Calculations on amorphous GeSbSeS (atomic ratio Ge:Sb:Se:S = 16:48:29:7) with r²SCAN with HSE06's shift (remark: a learned potential made the glass) yield a refractive index n at λ = 1550 nm of 4.555.

With r²SCAN+rVV10, we obtain for amorphous Si–Mg–B–Ca–O–N (22.3 at.% Si, 11.1 at.% Mg, 4.1 at.% B, 3.7 at.% Ca, 45.3 at.% O and 13.5 at.% N) (remark: a learned potential made the glass) a harmonic phonon specific heat at 500 K of 1.00 J g⁻¹ K⁻¹ and a harmonic phonon specific heat at 600 K of 1.06 J g⁻¹ K⁻¹.

With HSE, we obtain for amorphous GeTeS (atomic ratio Ge:Te:S = 38:8.7:53.3) (remark: a learned potential made the glass) a calculated Eg excluding tail states of 2.274 eV.

Calculations on amorphous Zr35Ta28Nb27Ge10 oxide with r²SCAN+rVV10 (remark: a learned potential made the glass) yield a dielectric constant (electronic part) of 4.42 and a static dielectric constant of 20.4.

With r²SCAN+rVV10, we obtain for amorphous Si–Mg–Ca–O–N (25.9 at.% Si, 10.9 at.% Mg, 3.6 at.% Ca, 45.8 at.% O and 13.7 at.% N) (remark: a learned potential made the glass) a dielectric constant (electronic part) of 2.84 and a static dielectric constant of 7.63.

With r²SCAN+rVV10, we obtain for amorphous Hf–La–Al–Si–O (13.6 at.% Hf, 11.4 at.% La, 9.2 at.% Al, 2.6 at.% Si and 63.2 at.% O) (remark: a learned potential made the glass; this method failed its lab check; its conductivities tend to be low) a κ at 300 K in the Allen-Feldman model of 0.739 W m-1 K-1 and a thermal diffusivity α at 300 K of 0.325 mm²/s.

With r²SCAN, we obtain for CoSiB glass (atomic ratio Co:Si:B = 79:10:11) (remark: a learned potential made the glass; this method failed its lab check) a vibrational thermal conductivity at 300 K of 0.93 W m-1 K-1.

Calculations on amorphous GeAsTeSe (atomic ratio Ge:As:Te:Se = 21:28:29:22) with r²SCAN+rVV10 (remark: a learned potential made the glass; this method failed its lab check; its conductivities tend to be low) yield a harmonic (Allen-Feldman) thermal conductivity at 600 K of 0.139 W m-1 K-1.